DFT results

formula & system & theory & remark & initial-state O 1s core-level shift (CLS) from the mean O binding energy in the defect-free film [eV] & ΔEB(O 1s, initial state) with respect to the same site in the defect-free cell [eV] \\
\hline
amorphous indium gallium oxide with an atomic In:Ga ratio of 2:1 & O atom (bonded to 3 In and 1 Ga; 3.28 Å from the defect) at an O vacancy (charge 0; the missing O was bonded to 2 In and 1 Ga; nearest metals In at 1.7 Å, In at 1.9 Å, Ga at 2.0 Å, In at 3.6 Å and In at 3.8 Å) & r²SCAN & not checked against measurements; a learned potential made the glass; with the core hole its sign may differ & -0.03 & 0.08 \\
amorphous indium zinc oxide with an atomic In:Zn ratio of 1:2 & O atom (bonded to 2 In and 3 Zn; 3.58 Å from the defect) at interstitial H (charge +1; as a hydroxyl; nearest metals Zn at 2.5 Å, Zn at 2.5 Å, Zn at 2.7 Å, Zn at 2.7 Å and In at 2.8 Å) & r²SCAN & not checked against measurements; a learned potential made the glass; without the cell's charged background, about 0.2 eV higher per unit of positive charge; with the core hole its sign may differ & -0.53 & -0.07 \\
InGaZnO4 (amorphous) & O atom (bonded to 1 Ga and 2 Zn; to 1 In, 1 Ga and 2 Zn without the defect; 2.86 Å from the defect) at an O vacancy holding one H (charge -1; as H on metal; the missing O was bonded to 1 In, 1 Ga and 1 Zn; nearest metals Zn at 1.7 Å, In at 1.9 Å, Ga at 2.3 Å, Ga at 2.6 Å and Ga at 3.1 Å) & r²SCAN & not checked against measurements; a learned potential made the glass; it may ionize in a larger cell; metals trap two of the electrons, and in HSE06 such forms are almost never as stable as charge +1; without the cell's charged background, about 0.2 eV higher per unit of positive charge; with the core hole its sign may differ & -0.36 & -0.29 \\
amorphous In-Ga-Zn-O (In:Ga:Zn = 3:1:1) & O atom (bonded to 3 In and 1 Zn; to 3 In without the defect; 3.91 Å from the defect) at an O vacancy holding one H (charge +1; as H on metal; the missing O was bonded to 2 In and 2 Zn; nearest metals Zn at 1.5 Å, In at 2.2 Å, In at 2.3 Å, Zn at 2.3 Å and Zn at 3.4 Å) & r²SCAN & not checked against measurements; a learned potential made the glass; without the cell's charged background, about 0.2 eV higher per unit of positive charge; with the core hole its sign may differ & 0.13 & 0.15 \\
amorphous Ga-Zn oxide (Ga:Zn = 5:1) & O atom (bonded to 2 Ga and 2 Zn; 2.90 Å from the defect) at interstitial H (charge +1; as a hydroxyl; nearest metals Ga at 2.4 Å, Zn at 2.5 Å, Zn at 2.5 Å, Ga at 2.6 Å and Ga at 2.8 Å) & r²SCAN & not checked against measurements; a learned potential made the glass; without the cell's charged background, about 0.2 eV higher per unit of positive charge; with the core hole its sign may differ & 0.33 & 0.09 \\
amorphous gallium zinc oxide with an atomic Ga:Zn ratio of 1:1 & O atom (bonded to 2 Ga and 1 Zn; 2.60 Å from the defect) at an O vacancy holding one H (charge +1; as H on metal; the missing O was bonded to 2 Ga and 1 Zn; nearest metals Ga at 1.8 Å, Ga at 1.9 Å, Zn at 2.6 Å, Zn at 2.9 Å and Ga at 3.3 Å) & r²SCAN & not checked against measurements; a learned potential made the glass; without the cell's charged background, about 0.2 eV higher per unit of positive charge; with the core hole its sign may differ & -0.01 & -0.08 \\
amorphous In-Ga-Zn-O (In:Ga:Zn = 3:2:1) & O atom (bonded to 2 In and 2 Zn; 3.47 Å from the defect) at interstitial H (charge -1; as H on metal; nearest metals In at 1.8 Å, In at 1.9 Å, Zn at 3.0 Å, In at 3.2 Å and Ga at 3.2 Å) & r²SCAN & not checked against measurements; a learned potential made the glass; usually not the lowest form at this charge; includes a lasting rearrangement of the glass; without the cell's charged background, about 0.2 eV higher per unit of positive charge; with the core hole its sign may differ & 0.06 & 0.06 \\
amorphous In-Ga-Zn oxide (In:Ga:Zn = 5:1:6) & O atom (bonded to 1 In and 3 Zn; 3.38 Å from the defect) at an O vacancy (charge +2; the missing O was bonded to 1 In and 2 Zn; nearest metals In at 2.2 Å, Zn at 2.7 Å, Zn at 2.8 Å, Zn at 2.8 Å and Zn at 3.0 Å) & r²SCAN & not checked against measurements; a learned potential made the glass; includes a lasting rearrangement of the glass; without the cell's charged background, about 0.2 eV higher per unit of positive charge; with the core hole its sign may differ & -0.28 & -0.06 \\
amorphous In-Ga-Zn oxide (In:Ga:Zn = 1:3:6) & O atom (neighbours Ga at 1.90 Å (which has 5 O), Zn at 1.91 Å (3 O), Zn at 2.08 Å (5 O), In at 2.63 Å (7 O); 2.97 Å from the defect) at interstitial H (charge -1; as H on metal; nearest metals Zn at 1.6 Å, Zn at 1.8 Å, Ga at 2.5 Å, Zn at 3.1 Å and In at 3.2 Å) & r²SCAN & not checked against measurements; a learned potential made the glass; usually not the lowest form at this charge; without the cell's charged background, about 0.2 eV higher per unit of positive charge; with the core hole its sign may differ & -0.62 & -0.24 \\
amorphous gallium zinc oxide with an atomic Ga:Zn ratio of 2:1 & O atom (bonded to 2 Ga and 1 Zn; 3.44 Å from the defect) at an O vacancy (charge +2; the missing O was bonded to 2 Ga and 1 Zn; nearest metals Zn at 2.4 Å, Ga at 2.5 Å, Ga at 2.8 Å, Ga at 2.9 Å and Zn at 3.3 Å) & r²SCAN & not checked against measurements; a learned potential made the glass; without the cell's charged background, about 0.2 eV higher per unit of positive charge; with the core hole its sign may differ & -0.39 & -0.06 \\
amorphous Ga2O3 & O atom (bonded to 3 Ga; 2.46 Å from the defect) at interstitial H (charge -1; as H on metal; nearest metals Ga at 1.6 Å, Ga at 1.8 Å, Ga at 3.3 Å, Ga at 3.3 Å and Ga at 3.4 Å) & r²SCAN & not checked against measurements; a learned potential made the glass; usually not the lowest form at this charge; without the cell's charged background, about 0.2 eV higher per unit of positive charge; with the core hole its sign may differ & 0.20 & -0.10 \\
amorphous In-Ga oxide (In:Ga = 1:5) & O atom (bonded to 3 Ga; 2.46 Å from the defect) at interstitial H (charge +1; as a hydroxyl; nearest metals Ga at 2.4 Å, Ga at 2.5 Å, Ga at 2.6 Å, Ga at 3.0 Å and Ga at 3.4 Å) & r²SCAN & not checked against measurements; a learned potential made the glass; without the cell's charged background, about 0.2 eV higher per unit of positive charge; with the core hole its sign may differ & 0.54 & 0.15 \\
amorphous indium gallium oxide with an atomic In:Ga ratio of 1:2 & O atom (bonded to 1 In and 3 Ga; 2.70 Å from the defect) at an O vacancy holding one H (charge -1; as H on metal; the missing O was bonded to 3 Ga; nearest metals Ga at 1.9 Å, Ga at 2.2 Å, Ga at 2.5 Å, Ga at 2.5 Å and Ga at 2.9 Å) & r²SCAN & not checked against measurements; a learned potential made the glass; metals trap two of the electrons, and in HSE06 such forms are almost never as stable as charge +1; includes a lasting rearrangement of the glass; without the cell's charged background, about 0.2 eV higher per unit of positive charge; with the core hole its sign may differ & 0.59 & -0.17 \\
amorphous In-Ga-Zn-O (In:Ga:Zn = 1:2:1) & O atom (bonded to 1 In, 1 Ga and 1 Zn; 3.29 Å from the defect) at an O vacancy holding one H (charge -1; as H on metal; the missing O was bonded to 1 In, 1 Ga and 1 Zn; nearest metals Ga at 1.6 Å, Zn at 1.7 Å, In at 2.5 Å, Zn at 3.2 Å and Ga at 3.2 Å) & r²SCAN & not checked against measurements; a learned potential made the glass; metals trap two of the electrons, and in HSE06 such forms are almost never as stable as charge +1; without the cell's charged background, about 0.2 eV higher per unit of positive charge; with the core hole its sign may differ & -0.23 & -0.20 \\
amorphous indium zinc oxide with an atomic In:Zn ratio of 1:5 & O atom (bonded to 1 In and 2 Zn; 1.84 Å from the defect) at interstitial H (charge +1; as a hydroxyl; nearest metals Zn at 2.4 Å, Zn at 2.6 Å, Zn at 2.6 Å, Zn at 2.8 Å and Zn at 2.9 Å) & r²SCAN & not checked against measurements; a learned potential made the glass; includes a lasting rearrangement of the glass; without the cell's charged background, about 0.2 eV higher per unit of positive charge; with the core hole its sign may differ & -0.28 & 0.00 \\
amorphous In-Ga-Zn-O (In:Ga:Zn = 1:4:1) & O atom (bonded to 3 Ga and 1 Zn; 3.06 Å from the defect) at interstitial H (charge +1; as a hydroxyl; nearest metals Zn at 2.5 Å, Ga at 2.6 Å, In at 2.6 Å, Ga at 2.8 Å and Ga at 2.8 Å) & r²SCAN & not checked against measurements; a learned potential made the glass; includes a lasting rearrangement of the glass; without the cell's charged background, about 0.2 eV higher per unit of positive charge; with the core hole its sign may differ & -0.37 & 0.26 \\
amorphous In-Ga-Zn oxide (In:Ga:Zn = 2:1:2) & O atom (bonded to 2 In, 1 Ga and 1 Zn; 2.75 Å from the defect) at an O vacancy holding one H (charge +1; as H on metal; the missing O was bonded to 1 In, 1 Ga and 1 Zn; nearest metals Ga at 1.7 Å, In at 2.3 Å, Zn at 2.4 Å, In at 3.3 Å and Zn at 3.3 Å) & r²SCAN & not checked against measurements; a learned potential made the glass; without the cell's charged background, about 0.2 eV higher per unit of positive charge; with the core hole its sign may differ & 0.73 & 0.05 \\
amorphous In-Ga-Zn-O (In:Ga:Zn = 2:3:1) & O atom (neighbours Ga at 1.84 Å (which has 4 O), Ga at 1.91 Å (5 O), In at 2.37 Å (5 O), In at 2.39 Å (6 O); 3.91 Å from the defect) at an O vacancy holding one H (charge -1; as H on metal; the missing O was bonded to 2 In, 1 Ga and 1 Zn; nearest metals In at 1.7 Å, Zn at 2.2 Å, Ga at 2.3 Å, In at 3.1 Å and Ga at 3.4 Å) & r²SCAN & not checked against measurements; a learned potential made the glass; it may ionize in a larger cell; metals trap two of the electrons, and in HSE06 such forms are almost never as stable as charge +1; without the cell's charged background, about 0.2 eV higher per unit of positive charge; with the core hole its sign may differ & 0.35 & 0.41 \\
amorphous In-Ga-Zn-O (In:Ga:Zn = 1:1:2) & O atom (bonded to 1 In, 1 Ga and 2 Zn; 3.20 Å from the defect) at an O vacancy (charge 0; the missing O was bonded to 2 In and 2 Zn; nearest metals Zn at 1.6 Å, In at 1.9 Å, In at 2.4 Å, Zn at 2.6 Å and Ga at 3.3 Å) & r²SCAN & not checked against measurements; a learned potential made the glass; with the core hole its sign may differ & 0.53 & 0.06 \\
amorphous gallium zinc oxide with an atomic Ga:Zn ratio of 1:2 & O atom (bonded to 2 Ga and 1 Zn; 3.05 Å from the defect) at interstitial H (charge +1; as a hydroxyl; nearest metals Ga at 2.3 Å, Zn at 2.4 Å, Ga at 2.4 Å, Ga at 2.6 Å and Zn at 2.7 Å) & r²SCAN & not checked against measurements; a learned potential made the glass; without the cell's charged background, about 0.2 eV higher per unit of positive charge; with the core hole its sign may differ & 0.28 & 0.09 \\
amorphous In-Ga-Zn oxide (In:Ga:Zn = 4:1:1) & O atom (bonded to 2 In and 1 Zn; to 3 In and 1 Zn without the defect; 1.43 Å from the defect) at interstitial H (charge -1; as a hydroxyl; nearest metals Zn at 2.5 Å, In at 2.5 Å, In at 2.7 Å, In at 2.8 Å and In at 3.0 Å) & r²SCAN & not checked against measurements; a learned potential made the glass; metals trap two of the electrons, and in HSE06 such forms are almost never as stable as charge +1; includes a lasting rearrangement of the glass; without the cell's charged background, about 0.2 eV higher per unit of positive charge; with the core hole its sign may differ & -0.21 & -0.28 \\
amorphous Ga-Zn oxide (Ga:Zn = 1:5) & O atom (bonded to 4 Zn; 3.06 Å from the defect) at an O vacancy holding two H (charge +2; as one H on metal and a hydroxyl; the missing O was bonded to 4 Zn; nearest metals Zn at 1.9 Å, Zn at 1.9 Å, Zn at 2.3 Å, Zn at 2.9 Å and Zn at 3.1 Å) & r²SCAN & not checked against measurements; a learned potential made the glass; without the cell's charged background, about 0.2 eV higher per unit of positive charge; with the core hole its sign may differ & 0.53 & -0.01 \\
amorphous indium zinc oxide with an atomic In:Zn ratio of 2:1 & O atom (bonded to 3 In; 2.64 Å from the defect) at an O vacancy holding one H (charge -1; as H on metal; the missing O was bonded to 3 In; nearest metals In at 1.7 Å, In at 2.3 Å, In at 2.5 Å, In at 3.0 Å and In at 3.0 Å) & r²SCAN & not checked against measurements; a learned potential made the glass; the structure isn't a minimum in HSE06; it may ionize in a larger cell; metals trap two of the electrons, and in HSE06 such forms are almost never as stable as charge +1; without the cell's charged background, about 0.2 eV higher per unit of positive charge; with the core hole its sign may differ & -0.08 & -0.30 \\
amorphous indium zinc oxide with an atomic In:Zn ratio of 1:1 & O atom (bonded to 1 In and 3 Zn; 2.92 Å from the defect) at interstitial H (charge -1; as H on metal; nearest metals Zn at 1.7 Å, Zn at 1.8 Å, Zn at 2.8 Å, Zn at 3.1 Å and In at 3.5 Å) & r²SCAN & not checked against measurements; a learned potential made the glass; usually not the lowest form at this charge; without the cell's charged background, about 0.2 eV higher per unit of positive charge; with the core hole its sign may differ & 0.21 & -0.05 \\